Computed values

Crystal & Symmetry & System & Method & Remark & Calculated E$_{g}$ [eV] \\
\hline
KYPt$_{2}$P$_{2}$ & Pmm2, No. 25 & - & r2SCAN & - & 0.00 \\
ZrTi3O8 & P2/m & -1.5% biaxial strain in the (100) plane & PBE & - & 1.98 \\
LiFeF4 & I41/amd & at 2.5 GPa & PBEsol & not the ground state & 0.84 \\
SnSi3 & R3m & +4.5% biaxial strain in the (0001) plane, other dimensions held & LDA & - & 0.00 \\